Simulation summary

We ran r2SCAN+D3(BJ) on orthorhombic tantalum titanium molybdenum sulfide Ta2TiMoS8 in Pmm2, No. 25 (-0.5% biaxial strain in the (010) plane) and found that its density of states within about 0.4 eV of the Fermi level is 0.555 states/eV per atom, its energy relative to the unstrained cell is 0.888 meV/atom and its mean in-plane stress, positive in tension is -1.287 GPa. We ran PBEsol on orthorhombic MoGeSi in Pmc21, No. 26 and found that its density of states within about 0.4 eV of the Fermi level is 0.125 states/eV per atom. When Ni8Ge3Si in Imm2 (at 12 GPa) is calculated with RPBE, the density of states within about 0.4 eV of the Fermi level is 0.505 states/eV per atom. We ran WC on monoclinic hafnium titanium nitride Hf2Ti5N7 in C2/m, No. 12 (C2/m order with 43% unlike pairs) and found that its density of states within about 0.4 eV of the Fermi level is 0.384 states/eV per atom. When tetragonal Li3Co4O4F3 in I4/mmm, No. 139 is calculated with PBE, the density of states within about 0.4 eV of the Fermi level is 0.700 states/eV per atom, the spin polarisation near the Fermi level is -77.61 % and the largest spin moment on one atom is 2.562 μB. We ran PBE on orthorhombic Ta4Nb4SiCN4 in C222, No. 21 and found that its density of states within about 0.4 eV of the Fermi level is 0.426 states/eV per atom. We ran r2SCAN+D3(BJ) on TaSn3Se8 in P2/m (-0.5% biaxial strain in the (010) plane) and found that its density of states within about 0.4 eV of the Fermi level is 0.180 states/eV per atom, its energy relative to the unstrained cell is 0.373 meV/atom and its mean in-plane stress, positive in tension is -0.415 GPa. We ran r²SCAN on orthorhombic Ir-Cu-Al compound IrCu3Al8 in C222, No. 21 (+2% biaxial strain in the (001) plane) and found that its density of states within about 0.4 eV of the Fermi level is 0.380 states/eV per atom and its mean in-plane stress, positive in tension is 3.739 GPa. When cubic IrIn6Si2O8 in Fm-3m, No. 225 is calculated with SCAN (remark: doubtful), the density of states within about 0.4 eV of the Fermi level is 0.141 states/eV per atom. When monoclinic ordered WGe0.5Si1.5 in Pm, No. 6 (+3% uniaxial strain along [001]) is calculated with LDA, the density of states within about 0.4 eV of the Fermi level is 0.171 states/eV per atom. When WNbCrN3 in R32 is calculated with BLYP, the density of states within about 0.4 eV of the Fermi level is 0.448 states/eV per atom, the spin polarisation near the Fermi level is 49.68 % and the largest spin moment on one atom is 1.620 μB. We ran PBEsol on orthorhombic Ti-Nb-Co compound TiNbCo4 in Pmma, No. 51 (+2.4% biaxial strain in the (010) plane, other dimensions held) and found that its density of states within about 0.4 eV of the Fermi level is 1.515 states/eV per atom, its spin polarisation near the Fermi level is -16.31 %, its largest spin moment on one atom is 0.673 μB, its energy relative to the unstrained cell is 21.27 meV/atom and its mean in-plane stress, positive in tension is 11.30 GPa. We ran PBE on orthorhombic Cr3SiO8 in Pmmm, No. 47 (+2.4% uniaxial strain along [001], other dimensions held) and found that its density of states within about 0.4 eV of the Fermi level is 0.325 states/eV per atom, its spin polarisation near the Fermi level is 99.50 %, its largest spin moment on one atom is 1.791 μB, its energy relative to the unstrained cell is 7.359 meV/atom and its uniaxial stress, positive in tension is 10.36 GPa. When tetragonal Hf4W2SiGeO16 in P-4m2, No. 115 is calculated with PBE, the density of states within about 0.4 eV of the Fermi level is 0.389 states/eV per atom. When monoclinic InGaTeSe in P2/m, No. 10 (+1.6% uniaxial strain along [001]) is calculated with r²SCAN, the density of states within about 0.4 eV of the Fermi level is 0.341 states/eV per atom, the energy relative to the unstrained cell is 0.856 meV/atom and the uniaxial stress, positive in tension is 0.685 GPa. When monoclinic WMo3SeTe7 in Pm, No. 6 is calculated with rev-vdW-DF2, the density of states within about 0.4 eV of the Fermi level is 0.339 states/eV per atom.